Computed values

With r²SCAN, we obtain for the Zn_Cd defect in FrCdCl3 (Pm-3m, #221) (sublattice concentration 1/8) a substitution energy E_sub of 0.42 eV.
With r²SCAN, we obtain for the V_F⁰ defect (5-fold site) in β1-K2UF6 (supercell size: 27 atoms, reference: pure elements) (remark: doubtful: it includes the strain energy of another functional's geometry) an energy of formation of 4.64 eV.
With GGA-PBEsol, we obtain for the (11-20) surface plane of RhCoPt2 (R-3m, #166) (4.0 Å thick film) a density of electronic states g(E) within roughly 0.2 eV on either side of the Fermi level of 1.723 states/eV per atom, a spin polarisation near the Fermi level of -29.06 % and a largest on-site spin moment of 2.090 μB.
With r²SCAN, we obtain for the V_Ta⁰ defect in K3ZrTa2O9 (P-3m1, #164) (supercell size: 30 atoms, reference: pure elements) an energy of formation of 20.32 eV.